First-principles data

DFT (PBEsol) predicts that Y2NbVO8 (I-4m2) (biaxially strained by +1% in the (110) plane) has a computed bandgap energy of 3.3 eV.
hybrid DFT (HSE06) gives BeHg2SSe2 (P3m1) a computed bandgap energy of 0.0 eV.
hybrid DFT (HSE06) predicts that Pt2Cu7 (P-31m) has a computed bandgap energy of 0.0 eV.
TASK gives SbCl5 (P6_3/mmc) (under 1.5 GPa) a computed bandgap energy of 2.6 eV.